* Si-N cleavage reaction in the SiN_x wet etch by aqueous HF (model cluster Si(NH2)F2-N(SiH3)2), microsolvated by 3 extra waters, 1 mol/L etchant, associative route: ωB97M-V/C-PCM//B3LYP-D4 (remark: this method missed its lab check; the change with temperature is unreliable; ωB97M-V's Si-N barriers are far below those from measured etch rates) decadic logarithm of the Eyring–Polanyi rate per bond in s⁻¹ at 80 °C with etchant at 1 mol dm⁻³ 5.1